Simulation summary

- La₂Ru₃Ge₅ (lanthanum ruthenium germanide) (space group Ibam), after r2SCAN structural relaxation, unit cell with c < a < b: LAK + Boltzmann transport with a constant mean free path (remark: the same calculation in r2SCAN missed its lab check; so anisotropic that a polycrystal's value can lie far from the mean) ordinary low-field Hall coefficient RH for B ∥ a at 295 K (negative for electrons) 11.2 ×10⁻¹⁰ m³/C, initial slope dρ_H/dB of the ordinary Hall resistivity for B ∥ b at 295 K (negative if electron-like) 63.3 ×10⁻¹⁰ m³/C, RH (ordinary, B → 0, B ∥ c, T = 295 K, negative if electron-like) -0.974 ×10⁻¹⁰ m³/C, ordinary Hall effect (OHE) coefficient averaged over orientations at 295 K (weak field, negative for electrons) 24.5 ×10⁻¹⁰ m³/C
- intermetallic ScNi (space group Pm3̄m), structure optimized with r2SCAN: LAK + Boltzmann transport with a constant mean free path (remark: the same calculation in r2SCAN missed its lab check) ordinary low-field Hall coefficient RH at 295 K (negative for electrons) -0.312 ×10⁻¹⁰ m³/C
- Li₂La₂Si₃ (lithium lanthanum silicide) (space group Cmcm), relaxed using the r2SCAN functional, a the shortest axis and b the longest: HSE06 + Boltzmann transport with a constant relaxation time (remark: the same calculation in r2SCAN missed its lab check on Hall coefficients for a constant mean free path; the mean Hall coefficient's sign depends on the scattering that is assumed; so anisotropic that a polycrystal's value can lie far from the mean) ordinary low-field Hall coefficient RH for B ∥ a at 295 K (negative for electrons) -30.0 ×10⁻¹⁰ m³/C, initial slope dρ_H/dB of the ordinary Hall resistivity for B ∥ b at 295 K (negative if electron-like) 34.5 ×10⁻¹⁰ m³/C, RH (ordinary, B → 0, B ∥ c, T = 295 K, negative if electron-like) 18.4 ×10⁻¹⁰ m³/C, ordinary Hall effect (OHE) coefficient averaged over orientations at 295 K (weak field, negative for electrons) 7.65 ×10⁻¹⁰ m³/C
- tetragonal WSi2 (space group I4/mmm): r2SCAN + Boltzmann transport with electron-phonon scattering (remark: this method missed its lab check on Hall coefficients for a constant mean free path) ordinary low-field Hall coefficient RH for B ∥ a at 295 K (negative for electrons) -4.85 ×10⁻¹⁰ m³/C, RH (ordinary, B → 0, B ∥ c, T = 295 K, negative if electron-like) 40.6 ×10⁻¹⁰ m³/C, ordinary Hall effect (OHE) coefficient averaged over orientations at 295 K (weak field, negative for electrons) 10.3 ×10⁻¹⁰ m³/C, 295 K Hall mobility calculated from directional means (phonon scattering only) 95 cm2/V·s
- Ta2OsB2 (space group P4/mnc), r2SCAN structure: r2SCAN + Boltzmann transport with a constant mean free path (remark: this method missed its lab check; the mean Hall coefficient's sign depends on the scattering that is assumed; the bands' parts of the mean Hall coefficient nearly cancel, so unequal scattering could change even its sign) ordinary low-field Hall coefficient RH for B ∥ a at 295 K (negative for electrons) 4.51 ×10⁻¹⁰ m³/C, RH (ordinary, B → 0, B ∥ c, T = 295 K, negative if electron-like) -5.86 ×10⁻¹⁰ m³/C, ordinary Hall effect (OHE) coefficient averaged over orientations at 295 K (weak field, negative for electrons) 1.05 ×10⁻¹⁰ m³/C
- NiAsSe (space group P213), r2SCAN structure: r2SCAN + Boltzmann transport with a constant mean free path (remark: this method missed its lab check; the mean Hall coefficient's sign depends on the scattering that is assumed; the bands' parts of the mean Hall coefficient nearly cancel, so unequal scattering could change even its sign) ordinary low-field Hall coefficient RH at 295 K (negative for electrons) 0.964 ×10⁻¹⁰ m³/C
- LaPtSi₂ (lanthanum platinum silicide) (space group Cmcm), after r2SCAN structural relaxation, unit cell with c < a < b: HSE06 + Boltzmann transport with a constant relaxation time (remark: the same calculation in r2SCAN missed its lab check on Hall coefficients for a constant mean free path; so anisotropic that a polycrystal's value can lie far from the mean) ordinary low-field Hall coefficient RH for B ∥ a at 295 K (negative for electrons) 3.16 ×10⁻¹⁰ m³/C, initial slope dρ_H/dB of the ordinary Hall resistivity for B ∥ b at 295 K (negative if electron-like) 0.804 ×10⁻¹⁰ m³/C, RH (ordinary, B → 0, B ∥ c, T = 295 K, negative if electron-like) 3.02 ×10⁻¹⁰ m³/C, ordinary Hall effect (OHE) coefficient averaged over orientations at 295 K (weak field, negative for electrons) 2.33 ×10⁻¹⁰ m³/C
- Pt₅CdP (platinum cadmium phosphide) (space group P4/mmm), structure optimized with r2SCAN: HSE06 + Boltzmann transport with a constant mean free path (remark: the same calculation in r2SCAN missed its lab check; a component's sign depends on the scattering that is assumed) ordinary low-field Hall coefficient RH for B ∥ a at 295 K (negative for electrons) 4.47 ×10⁻¹⁰ m³/C, RH (ordinary, B → 0, B ∥ c, T = 295 K, negative if electron-like) 2.46 ×10⁻¹⁰ m³/C, ordinary Hall effect (OHE) coefficient averaged over orientations at 295 K (weak field, negative for electrons) 3.80 ×10⁻¹⁰ m³/C